Simulation summary

| Crystal | Space group | Method | Remark | Energy relative to the P63/mmc structure [meV/atom] |
|---|---|---|---|---|
| orthorhombic CaHgGe | Pnma | SCAN | doubtful: it includes the strain energy of another functional's geometry | 22.10 |